DFT results

- adsorbate-free Ru (0001) facet, C atom (in C14H18Ru; bonded to 3 H and C; one of 2 alike) of reacted Ru(EtCp)2 (rearranged), at a coverage of 0.99/nm²: r2SCAN on r2SCAN+rVV10 geometries (remark: other products may be lower; the hole is probably overscreened in this small cell; a charge-transfer final state, so the main line may lie higher) Bader atomic charge q(C) in the core-hole final state, hole charge counted -1.12 e, Bader electrons gained by the adsorbate upon core-hole creation (overestimates the charge transfer) 0.73
- gas-phase insertion Si(CH3)3(N(CH3)2) + SiHCl → CH3N(CH3)Si(CH3)2SiHClCH3: transition-state theory with Eckart tunneling on ωB97M-V//ωB97X-D3(BJ) (remark: this method missed its lab check on rates; may be far slower at low pressure) base-10 logarithm of the limiting high-pressure rate constant k_∞ in cm³ molecule⁻¹ s⁻¹ at 100 °C -24.0, base-10 logarithm of the limiting high-pressure rate constant k_∞ in cm³ molecule⁻¹ s⁻¹ at 200 °C -22.3, base-10 logarithm of the limiting high-pressure rate constant k_∞ in cm³ molecule⁻¹ s⁻¹ at 300 °C -21.1, base-10 logarithm of the limiting high-pressure rate constant k_∞ in cm³ molecule⁻¹ s⁻¹ at 400 °C -20.3